DFT results

Calculations on RuTa<sub>2</sub>Te<sub>4</sub> (P-1, no. 2) with r²SCAN+rVV10 yield a states at the Fermi level per eV per atom of its element (Ru 4d) of 0.51, a states at the Fermi level per eV per atom of its element (Ta 5d) of 0.79, a states at the Fermi level per eV per atom of its element (Te 5s) of 0.013 and a states at the Fermi level per eV per atom of its element (Te 5p) of 0.18.
Calculations on In<sub>3</sub>Y<sub>10</sub>As<sub>3</sub> (P-62m, no. 189) with r²SCAN yield a site moments (As) of -0.03 μB.
With r²SCAN, we obtain for ULa<sub>2</sub>S<sub>5</sub> (Pnma, no. 62) an elastic constant (C44) of 42.4 GPa, an elastic constant (C55) of 33.6 GPa and an elastic constant (C66) of 41.8 GPa.
Calculations on Al<sub>5</sub>InTi<sub>6</sub> (Immm, no. 71) with r²SCAN yield an elastic constant (C11) of 181 GPa, an elastic constant (C12) of 73.3 GPa, an elastic constant (C13) of 87.9 GPa, an elastic constant (C22) of 178 GPa, an elastic constant (C23) of 69.6 GPa and an elastic constant (C33) of 176 GPa.